According to transition-state theory on r²SCAN+rVV10 (no better than guessing on published processes), the initial uptake of bis(ethylcyclopentadienyl)ruthenium after the inhibitor (dimethylamino)trimethylsilane (100 Pa; a layer with a one-molecule gap in each cell wherever it stays, which leaves SiOCH with none) on clean W(110) vs. SiOCH modelled as methylated a-SiO₂ with 2.8 Si-CH₃/nm² and 1.4 OH/nm² (under 10 Pa of precursor) (remark: this method missed its lab check on sticking probabilities; first steps on ideal surfaces, not a film's selectivity; one patch of a glass that a learned potential made; the slab may have a lower form; this approach missed its lab check on selectivity; uptake on SiOCH may be too high; uptake on W(110) may be too high) has a log10 of the uptake rate on W(110) over that on SiOCH (250 °C) of 18.6 and a log10 of the uptake rate on W(110) over that on SiOCH (350 °C) of 15.6.